Q: What does hybrid DFT (HSE06) give for MgP2 (space group Pna21) (on the lattice of HgP2)?
A: The computed lowest direct bandgap is 2.387 eV.

Task: estimate the DD-PBE0+SOC result for Pb2In2O5 (space group P4/mmm) (on the lattice of Ba2In2O5).
Answer: computed lowest direct bandgap 1.647 eV